* In2Se [No. 194], neutral V_Se, 24-atom supercell, In-rich conditions: r2SCAN+SOC ΔEf 1.1 eV
* K2PdF3Cl [No. 38]: HSE06 computed occupied-unoccupied gap 3.340 eV